[HSE06] wurtzite GaN [P63mc], interstitial Ir, charge +2, spin 1/2, about Cs symmetry, nucleus: Ga with 4 N at 1.95 to 1.97 Å, 3.64 Å from the atom with the most spin (remark: this charge is never the stable one; the isotropic part lacks core polarization): principal ⁶⁹Ga hyperfine value (smallest in size) = 7.01 MHz, principal ⁶⁹Ga hyperfine value (middle in size) = 7.09 MHz, principal ⁶⁹Ga hyperfine value (largest in size) = 8.37 MHz
[HSE06] monoclinic Ga2O3, complex of Si at the Ga position and Ca at the Ga position, charge +1, spin 1/2, on the Ga site with 4 O at a mean 1.84 Å and the Ga site with 6 O at a mean 2.00 Å, about C1 symmetry, nucleus: Ga with 4 O at 1.83 to 1.87 Å, 4.28 Å from the atom with the most spin (remark: the isotropic part lacks core polarization): principal ⁶⁹Ga hyperfine value (smallest in size) = -3.86 MHz, principal ⁶⁹Ga hyperfine value (middle in size) = -7.67 MHz, principal ⁶⁹Ga hyperfine value (largest in size) = -8.16 MHz
[HSE06] zinc-blende GaAs, Au at the Ga position, charge 0, spin 1, about C3v symmetry, nucleus: Ga with 4 As at 2.43 to 2.46 Å, 3.97 Å from the atom with the most spin, mean of 3 alike (remark: the ground state is unsure; sensitive to the k-mesh; rough, as it's sensitive to the k-mesh; the isotropic part lacks core polarization): principal ⁶⁹Ga hyperfine value (smallest in size) = 8.72 MHz, principal ⁶⁹Ga hyperfine value (middle in size) = 8.85 MHz, principal ⁶⁹Ga hyperfine value (largest in size) = 15.9 MHz
[HSE06] w-AlN, complex of the N self-interstitial and Ga at the Al position, charge +2, spin 1/2, about C1 symmetry, nucleus: Ga with 3 N at 1.86 to 1.87 Å, part of the defect, 2.44 Å from the atom with the most spin (remark: the isotropic part lacks core polarization): principal ⁶⁹Ga hyperfine value (smallest in size) = 0.83 MHz, principal ⁶⁹Ga hyperfine value (middle in size) = 1.04 MHz, principal ⁶⁹Ga hyperfine value (largest in size) = 1.67 MHz
[HSE06] zinc-blende GaP, Hg at the Ga position, charge 0, spin 1/2, about Cs symmetry, nucleus: Ga with 4 P at 2.34 to 2.37 Å, 2.34 Å from the atom with the most spin, mean of 2 alike (remark: probably depends on the cell's size; sensitive to the k-mesh; the isotropic part lacks core polarization): principal ⁶⁹Ga hyperfine value (smallest in size) = -35.8 MHz, principal ⁶⁹Ga hyperfine value (middle in size) = -42.1 MHz, principal ⁶⁹Ga hyperfine value (largest in size) = -43.7 MHz
[HSE06] InGaZnO4 [P2/m], complex of Li at the Zn position and Ga on the Zn site, Ga and Zn ordered in rows, charge +1, spin 1/2, about C1 symmetry, nucleus: Ga with 4 O at 1.83 to 1.88 Å, 2.65 Å from the atom with the most spin (remark: the isotropic part lacks core polarization): principal ⁶⁹Ga hyperfine value (smallest in size) = -36.1 MHz, principal ⁶⁹Ga hyperfine value (middle in size) = -36.8 MHz, principal ⁶⁹Ga hyperfine value (largest in size) = -38.0 MHz